* orthorhombic La3TcO7 [Cmcm, #63]: r2SCAN energy above hull 6 meV/atom, cohesive energy 6.56 eV/atom, density 6.50 g/cm³
* orthorhombic MnWO3F2 [Cmcm, #63]: r²SCAN+U elastic constant (C11) 274 GPa, elastic constant (C12) 72.1 GPa, elastic constant (C13) 65.4 GPa, elastic constant (C22) 131 GPa, elastic constant (C23) 72.0 GPa, elastic constant (C33) 100 GPa
* monoclinic Cu2Ag3 [C2/m, #12]: r2SCAN nearest neighbours (Cu–Cu) 2.46 Å, nearest neighbours (Cu–Ag) 2.68 Å, nearest neighbours (Ag–Ag) 2.86 Å
* C24H18BrCo2KO8 [P-1]: r²SCAN+rVV10 shifted to the HSE06 gap onset of direct absorption at 1 per μm 3.36 eV, theoretical onset above band gap 0.13 eV, onset of direct absorption at 10 per μm 4.55 eV, direct absorption at 589 nm 0.00 per μm, efficiency of an ideal solar cell 0.5 μm thick by direct absorption 1.6 %
* hexagonal Ba3ZrOs2O9 [P6_3/mmc, #194]: r2SCAN volume 14.0 Å³/atom
* triclinic C16H24Br2O8 [P-1, #2]: r²SCAN+rVV10 electron density of states mass 11 m_e, effective density of conduction states at 300 K 8.7e+20 per cm³, distance to the next conduction band 0.41 eV, hole mass 32 m_e, hole density of states mass 13 m_e, effective density of valence states at 300 K 1.1e+21 per cm³
* AgCuSbS4 [Imma]: r2SCAN field gradient Vzz (Ag) 2.71 ×10²¹ V/m², field gradient's asymmetry (Ag) 0.84, field gradient Vzz (Cu) -4.15 ×10²¹ V/m², field gradient's asymmetry (Cu) 0.06, quadrupole coupling size (Cu) 22.1 MHz, highest NQR line (Cu) 11.0 MHz
* tetragonal Zr5Co2Pt [I4/mcm, #140]: r2SCAN theoretical band gap 0.00 eV
* monoclinic Mg3In2F8 [C2/m, #12]: HSE06 theoretical band gap 3.41 eV
* trigonal CaNpZrO6 [P-31c, #163]: r²SCAN+U other spins edge below the valence band top 0.28 eV, other spins edge above the conduction band bottom 0.11 eV
* tetragonal Y4Ni3Ru [P4/mmm, #123]: r2SCAN unscreened plasma energy of free electrons 4.76 eV, least unscreened plasma energy over polarisations 4.39 eV, lowest plasmon 10.46 eV, plasmonic quality −ε1/ε2 at 633 nm 0.23, sunlight absorbed by an opaque piece 41 %, daylight through a 10 nm film 35 %
* tetragonal Ti5Ru4Ga [P4/mmm, #123], recoil-free γ-ray resonance absorption by ruthenium-99: r2SCAN mean isomer shift against Ru metal 0.04 mm/s
* monoclinic La5Ga5Al2 [C2/m, #12]: r2SCAN field gradient Vzz (Al) -0.69 ×10²¹ V/m², field gradient's asymmetry (Al) 0.33, quadrupole coupling size (Al) 2.44 MHz, highest NQR line (Al) 0.717 MHz
* hexagonal CaMg3Zn3 [P6_3/m, #176]: r2SCAN permittivity at 633 nm (ε1) -24, permittivity at 633 nm (ε2) 22
* monoclinic Tl2CaCeS4 [P2/m, #10]: r²SCAN+rVV10 electron mass (along b) 8.4 m_e, electron mass (along [101]) 22 m_e
* La9In2Al [P4/mmm]: r2SCAN quadrupole coupling size (Al) 0.941 MHz, highest NQR line (Al) 0.282 MHz
* monoclinic Hf2TiNi3PdAs4 [Pm, #6]: r2SCAN plasma frequency 0.89 eV, rms Fermi velocity 1.96 ×10⁵ m/s, resistivity times mean free path 130 ×10⁻¹⁶ Ω m², lowest plasma frequency 0.48 eV, highest plasma frequency 1.17 eV, resistivity times mean free path along best axis 73.8 ×10⁻¹⁶ Ω m²
* Ba12RhAu6 [R-3]: r2SCAN nearest neighbours (Ba–Rh) 3.02 Å, nearest neighbours (Ba–Au) 3.21 Å
* orthorhombic Ta3W2Mo [Cmmm, #65]: r2SCAN permittivity at 633 nm (ε1) -3.1, permittivity at 633 nm (ε2) 15
* tetragonal LaCu2Ge2 [I4/mmm, #139]: r2SCAN mean Bader charge (La) 1.53 e, mean Bader charge (Cu) -0.17 e, mean Bader charge (Ge) -0.60 e
* LaAgSi [P63mc]: r2SCAN absorption of a small sphere in water (400 to 700 nm) 17 μm²/μm³, absorption of a small sphere in water (700 to 1350 nm) 4.5 μm²/μm³
* V4AuGaN2 [P-6m2]: r2SCAN interband ε2 (0.5 eV) 71, interband ε2 (0.75 eV) 59, interband ε2 (1 eV) 42, interband ε2 (1.25 eV) 34, interband ε2 (1.5 eV) 31, interband ε2 (2 eV) 27
* tetragonal LaCu4Si3 [P4/mmm, #123]: r2SCAN width of hyperbolic range 0.00 eV, mean interband ε2 from 800 to 2500 nm 22
* monoclinic BaCuPdF6 [C2, #5]: r2SCAN hole mass (at 15° from a) 46 m_e